DFT results

| compound | space group | case | theory | volume change on inserting one Se atom [Å³] | change in total magnetization of the cell upon insertion of one Se atom [μB] |
|---|---|---|---|---|---|
| V₇Ta₆ | R3̄m | interstitial selenium atom | DFT-r2SCAN | 19.4 | 0.00 |
| CaCu4P2 | P42/mnm | interstitial Se | DFT-r2SCAN | 40.7 | 0.00 |